First-principles data

formula & space group & case & functional & remark & result \\
\hline
BeCdSnGeP4 & I-4 & on the lattice of BeCdSnSiP4 & r²SCAN & - & calculated E$_{g}$ (direct) 1.306 eV \\
CdIn$_{2}$SiO$_{6}$ & R3 & +4.5% uniaxial strain along [0001], other dimensions held & rMS-RPBEl & - & CBM effective mass 0.19 m₀ \\
Zr6SiAs2 & P-62m & - & PBEsol & - & lowest ω$_{opt}$(Γ) (< 0 if imaginary) 102.8 1/cm \\
Zr2PdNi3Al2 & P3m1 & - & EAM (force field) & - & atomic volume 16.2 Å3/atom \\
Hf$_{2}$SnTe$_{6}$ & C2/m & - & r2SCAN+D3(BJ) & - & ΔH$_{f}$ -0.68 eV atom⁻¹ \\
Hf2ZrTiSe8 & P2 & - & r2SCAN+D3(BJ) & - & atomic volume 24.4 Å3/atom \\
Co$_{2}$Pt$_{7}$ & P$\bar{3}$1m & - & LDA (VWN) & - & D(E) averaged from about 0.2 eV below to about 0.2 eV above E$_{F}$ 1.190 states/eV per atom; spin polarisation near the Fermi level -36.63 %; maximum local spin moment 1.990 μB \\
AgHF2 & P63/mmc & +1.6% biaxial strain in the (0001) plane & PBEsol & - & E$_{strain}$ 0.183 meV/atom; avg. in-plane stress (+ = tension) 0.362 GPa \\
Nb2W2S5Se3 & P3m1 & at 3 GPa & rev-vdW-DF2 & - & atomic volume 18.3 Å3/atom \\
Ba$_{4}$SiCl$_{4}$ & C2/m & - & PET-MAD-S 1.6 (machine-learned potential) & - & atomic volume 40.3 Å3/atom \\
BaCu$_{2}$SnGe & I4mm & +2.4% biaxial strain in the (001) plane & MACE-MPA-0 (machine-learned potential) & - & E$_{strain}$ 6.278 meV/atom; avg. in-plane stress (+ = tension) 1.870 GPa \\
Sn$_{5}$S$_{2}$Se$_{4}$Te$_{4}$ & P3m1 & - & rev-vdW-DF2 & - & calculated E$_{g}$ 0.00 eV \\
CuNi & Pmma & on the lattice of CuPt & EAM (force field) & - & bulk modulus 89 GPa \\
C$_{7}$H$_{9}$NO$_{2}$S & P1 & - & rVV10 & doubtful: the cell isn't fully relaxed & lowest ω$_{opt}$(Γ) (< 0 if imaginary) 34.64 1/cm \\
YNiO$_{2}$ & P4/mmm & on the lattice of LaNiO2 & mBEEF & doubtful & magnetization M 0.24 μB per atom \\
Co21NiPt2 & Immm & at 6 GPa & PBEsol & - & D(E) averaged from about 0.4 eV below to about 0.4 eV above E$_{F}$ 1.135 states/eV per atom; spin polarisation near the Fermi level -57.04 %; maximum local spin moment 1.733 μB \\
HfPb & Cmcm & - & MS-PBEl & - & atomic volume 23.2 Å3/atom \\
MnCr$_{2}$O$_{8}$ & P$\bar{3}$ & spins up-up-down & r2SCAN+rVV10 & - & calculated E$_{g}$ 1.54 eV \\
ZrNiGa & P6$_{3}$/mmc & - & PBEsol & - & atomic volume 15.4 Å3/atom \\
Mg$_{2}$Co$_{2}$Pb & P4/mbm & - & HSE06 & doubtful: the cell isn't fully relaxed & magnetization M 0.75 μB per atom \\
K$_{2}$ScInO$_{4}$ & P$\bar{6}$m2 & +1% biaxial strain in the (0001) plane & HSE06 & - & atomic volume 14.4 Å3/atom \\
YInMn$_{2}$O$_{7}$ & Imma & - & PBEsol & - & CBM effective mass 0.56 m₀ \\
Rh$_{6}$Pt & C2/m & +0.8% uniaxial strain along [010] & PET-OMat-S (machine-learned potential) & - & atomic volume 14.3 Å3/atom \\
RbKSrCr2O8 & R3m & +3% biaxial strain in the (0001) plane & HSE06 & - & unit-cell parameter a 5.917 Å; lattice parameter c 21.22 Å; density 3.439 g/cm3; nearest-neighbor distance averaged over all atoms 1.859 Å; shortest bond length from Cr to its first coordination sphere 1.597 Å; distance from chromium to the furthest atom in its first coordination sphere 1.640 Å \\
ilmenite-type ZnGeO$_{3}$ & - & - & N12-SX & - & calculated E$_{g}$ (direct) 4.801 eV \\
In5Al3P4Sb4 & R3m & - & PET-OMAD-S (machine-learned potential) & - & elastic stiffness constant C$_{44}$ 20.80 GPa; ν$_{H}$ 0.307; hardness (Vickers, empirical estimate) 3.624 GPa; longitudinal sound speed in the polycrystalline material 4.264 km/s; S-wave velocity of the polycrystalline material 2.249 km/s; Debye temperature Θ$_{D}$ from the average sound velocity 247.4 K \\
NiCo2S4 & Fd-3m & -1% biaxial strain in the (001) plane & r²SCAN & - & atomic volume 14.2 Å3/atom \\
Pt3TiTeSe7 & Cm & +1.6% biaxial strain in the (001) plane & r2SCAN+D3(BJ) & - & atomic volume 23.1 Å3/atom \\
Ru$_{5}$Au & P4/mmm & - & PBEsol & - & bulk modulus 293 GPa \\
CaS2 & C2/c & - & HSE06 & - & calculated E$_{g}$ 2.39 eV \\
Fe$_{3}$Pb$_{2}$ & R$\bar{3}$m & - & PBEsol & - & D(E) averaged from about 0.2 eV below to about 0.2 eV above E$_{F}$ 0.607 states/eV per atom; spin polarisation near the Fermi level -0.96 %; maximum local spin moment 2.217 μB \\
TiZr$_{3}$Rh$_{4}$ & Pmmm & on the lattice of TiZr3Co4 & WC & - & D(E) averaged from about 0.2 eV below to about 0.2 eV above E$_{F}$ 0.861 states/eV per atom \\